First-principles data

Hf2TiS6 (space group P-1), vanadium atom occupying a titanium lattice site, 1/4 substitution; PBE+D3(BJ); unit-cell edge length a 3.517 Å; cell parameter along the b axis 5.678 Å; cell parameter along the c axis 9.286 Å; average distance from the impurity site to the 6 nearest atoms 2.401 Å; relative variation of the volume per atom -0.823 %
L12 Fe3Ge, (111) surface plane, film thickness 6.3 Å; DFT-r2SCAN (remark: doubtful: it includes the strain energy of another functional's geometry); surface energy per unit area 1.79 J/m^2
NbWTi2O8 (space group Immm); DFT-PBEsol (remark: without LO-TO splitting); top zone-centre optical mode 682 1/cm
MnZn (space group Pm-3m), (110) surface, 8.3 Å film; DFT-PBEsol; work function Φ 4.75 eV